DFT results

Calculations on SmNi2Ge2 (I4/mmm, no. 139) (spin-orbit: if heavy) with linear response in r²SCAN yield a λ_ep of 0.47.